Computed values

r2SCAN on HSE06 geometries predicts that As on N's site next to F on N's site in wurtzite GaN (P63mc) (charge +1, spin 1/2, about C1 symmetry, nucleus: As with 4 Ga at 2.27 to 2.31 Å, part of the defect, 2.28 Å from the atom with the most spin) (remark: this charge is never the stable one) has a ⁷⁵As nuclear quadrupole coupling constant of 40.4 MHz and a net spin within the atom's Voronoi cell of 0.026 electrons. DD-PBE0 on HSE06 geometries gives a Ga vacancy defect complexed with B incorporated on the Ga sublattice in cubic GaAs (charge 0, spin 3/2, about Cs symmetry, nucleus: As with 4 Ga at 2.45 to 2.47 Å, 7.27 Å from the atom with the most spin, mean of 2 alike) (remark: the ground state is unsure; rough, as it's sensitive to the k-mesh) a ⁷⁵As nuclear quadrupole coupling constant of 19.3 MHz.